Calculated properties

the reaction 1/2 [RhCl(CO)2]2(g) + 1/3 NH3(g) → Rh(s) + 2 CO(g) + 1/6 N2(g) + HCl(g) was studied in ωB97M(2) with measured sublimation enthalpies (remark: the same calculation in ωB97M-V missed its lab check), where its enthalpy change of the reaction at 298 K equals 1.32 eV.